| Compound | Space group | System | Functional | Density of states within about 0.4 eV of the Fermi energy [states/eV per atom] | Spin polarisation near the Fermi level [%] | Largest on-site spin moment [μ_B] |
|---|---|---|---|---|---|---|
| TiTaFeCo | F-43m | neutral Ta-on-Co antisite, 32-atom cell | r²SCAN | 0.627 | 49.75 | 1.491 |